Simulation summary

Q: What does GGA-PBEsol give for titania(B) (shear strain of +4.5% between the [001] and [010] directions)?
A: The hole mass (harmonic mean over directions) is 3.756 m_e, the energy relative to the unstrained cell is 4.383 meV/atom and the shear stress is 2.636 GPa.
As measured, unstrained TiO2 (anatase, I41/amd) has a hole mass of 0.8 m_e.

Task: estimate the WC result for Pb2ZnS2Se (Cmc21) (-1.5% biaxial strain in the (001) plane, other dimensions held).
Answer: hole mass (harmonic mean over directions) 0.723 m_e

Task: estimate the optB86b-vdW result for ZrSO (Pnma).
Answer: hole mass (harmonic mean over directions) 0.790 m_e

Q: What does r2SCAN+D3(BJ) give for C6Al2Cl10N2S4 (P-1) (uniaxial [001] strain of +2%) (remark: doubtful)?
A: The hole mass (harmonic mean over directions) is 3.555 m_e.

Task: estimate the r2SCAN+rVV10 result for InAl4P2Sb3 (Imm2) (uniaxial [001] strain of +0.75%).
Answer: hole mass (harmonic mean over directions) 0.232 m_e

Task: estimate the r2SCAN+D3(BJ) result for C7H3F2N (P21/m) (4 GPa) (remark: doubtful).
Answer: hole mass (harmonic mean over directions) 2.205 m_e

Q: What does rVV10 give for C10H10Cl2CdN6O2 (P-1) (remark: doubtful)?
A: The hole mass (harmonic mean over directions) is 2.745 m_e.

Q: What does GAM give for IrKO2 (P-3m1)?
A: The hole mass (harmonic mean over directions) is 2.228 m_e, the shear modulus (Hill average) is 47.02 GPa, the Young's modulus (Hill average) is 122.2 GPa, the elastic constant C11 is 220.8 GPa and the elastic constant C12 is 72.02 GPa.

Task: estimate the r²SCAN result for BaPbPCl (R3m).
Answer: hole mass (harmonic mean over directions) 1.194 m_e, shear modulus (Hill average) 12.58 GPa, Young's modulus (Hill average) 31.82 GPa, elastic constant C11 54.97 GPa and elastic constant C12 17.09 GPa

Q: What does GGA-PBEsol give for MoRb2OCl5 (I4mm) (at the lattice parameters of K2MoOCl5)?
A: The hole mass (harmonic mean over directions) is 2.071 m_e and the largest spin moment on one atom is 0.806 μB.

Q: What does HSE give for Li2AgTaSe2S2 (Fmm2) (remark: doubtful)?
A: The hole mass (harmonic mean over directions) is 1.101 m_e.

Q: What does GGA-PBEsol give for Ta2Na2Se3S (P3m1) ((0001) plane strained biaxially by +2%, remaining dimensions unchanged)?
A: The hole mass (harmonic mean over directions) is 0.697 m_e, the energy relative to the unstrained cell is 8.631 meV/atom and the mean in-plane stress, positive in tension is 3.634 GPa.

Q: What does rev-vdW-DF2 give for C2I4O2Pt2 (C2/c) (1 GPa) (remark: doubtful)?
A: The hole mass (harmonic mean over directions) is 1.747 m_e.

Q: What does BEEF-vdW give for SnSeO5 (C2/c) (6 GPa)?
A: The hole mass (harmonic mean over directions) is 2.857 m_e and the median energy of the optical transitions is 8.788 eV.

Q: What does rVV10 give for C8H2I4O4 (C2/m) (4.5 GPa)?
A: The hole mass (harmonic mean over directions) is 0.669 m_e.

Task: estimate the GGA-PBEsol result for Sc2Pb2O5 (P4/mmm) (at the lattice parameters of Ba2Sc2O5).
Answer: hole mass (harmonic mean over directions) 0.639 m_e